{"formula": "ordered Sc₀.₅Al₀.₅N", "sg": "R3m, #160", "xc": "LDA", "unit cell dimension a [Å]": 3.222, "c [Å]": 16.06}
{"formula": "Sc3Al2N5", "sg": "C2/m", "case": "(110) surface, 11.6 Å film", "xc": "PBEsol", "surface energy σ [J/m^2]": 2.82}
{"formula": "ordered Cs₀.₂₅Rb₀.₇₅Au", "sg": "P4/mmm, #123", "xc": "PBE", "formation energy per atom [eV per atom]": -0.24}
{"formula": "rock salt muriate of potash", "sg": "Fm-3m, #225", "case": "(001)-oriented surface, 12.5 Å thin film", "xc": "WC", "calculated minimum direct band gap [eV]": 5.164, "lab value": "bulk KCl (rocksalt, Fm-3m): band gap 8.4 eV"}